First-principles data

compound, symmetry, case, theory, remark, result
tetragonal PbTiO3, P4mm, "Sb substituting for Ti, 1 in 8", LDA, doubtful, theoretical width of the largest electronic gap close to E_F 1.961 eV
Al₃GaP₂As₂, #35, "Ge incorporated on the Ga sublattice (GeGa), 1 of 4 replaced", PBEsol, -, theoretical width of the largest electronic gap close to E_F 0.866 eV; theoretical E_gap (HOMO-LUMO) 0.000 eV
Zn₁₂Sb₅As₃O₂₄, #1, -, PBEsol, -, reciprocal of the direction-averaged inverse hole effective mass 3.001 m0; Voigt–Reuss–Hill shear modulus 14.63 GPa; isotropic Young's modulus in the Voigt–Reuss–Hill (VRH) scheme 36.02 GPa; maximum phonon frequency at Γ (simulation cell) 748.1 cm-1; mixing enthalpy with respect to P21/c Zn₃As₂O₆ and P21/c Zn₃Sb₂O₆ 1.906 meV atom⁻¹; Poisson's ratio from the Hill-averaged bulk and shear moduli 0.231
ZrTe5, Cmcm, "Sn substituting for Zr, 1 in 6", HSE06+D3(BJ), -, theoretical E_gap (HOMO-LUMO) 0.000 eV
CoScGe, -, "(101̄0) thin film, approximately 11 Å thick, indexed in the ordered unit cell, with Ti on the outermost Sc sites", PBEsol, -, work function 4.15 eV
Cd4HgSeTe4, Cm, "V substituting for Cd (site 4 of 4), 1 in 12", HSE06, doubtful, theoretical width of the largest electronic gap close to E_F 0.495 eV
SnInTi₄C₂, #187, -, r2SCAN, -, lattice parameter a 3.148 Å; c-axis length 13.94 Å
Nb2Sn4S6Se5Cl, P3m1, far pair, PET-MAD-S 1.6 (machine-learned potential), doubtful: it includes the strain energy of another functional's geometry, pairwise interaction energy ΔE_int (positive = repulsive) 0.640 eV
ZrHfCSi, #123, -, PBEsol, -, formation energy per atom -0.44 eV per atom
Al₂NP, #26, "(110)-oriented surface, 6.0-Å-thick slab", r²SCAN+D3(BJ)-ATM, -, EA 3.18 eV
NiCu2Al, I-4m2, -, EAM (force field), -, frequency of the lowest Γ-point optical mode (negative values denote imaginary frequencies) 158.9 cm-1
Ag₃Te, #221, "neutral missing Ag atom (VAg), supercell of 32 atoms", r2SCAN, -, average nearest-neighbor outward relaxation at the defect site 0.014 Å; largest displacement of a host atom 0.129 Å